Calculations on the (11-20) facet of ordered Rb₂Se₀.₅Te₀.₅ (R-3m) (d_slab = 11.6 Å) with TM (remark: doubtful: it includes the strain energy of another functional's geometry) yield a surface energy γ of 0.2 J/m^2. Calculations on the (010) facet of CoNi₂Te₂ (Ibam) (d_slab = 10.4 Å) with HISS (remark: doubtful: it includes the strain energy of another functional's geometry) yield a surface energy γ of 0.4 J/m^2. With EAM (force field), we obtain for the (010) facet of TaWMo₃ (Cm) (d_slab = 8.9 Å) a surface energy γ of 2.3 J/m^2. With GGA-PBEsol, we obtain for the (110) facet of zinc bromide (I-42d) (d_slab = 10.2 Å) a surface energy γ of 0.2 J/m^2.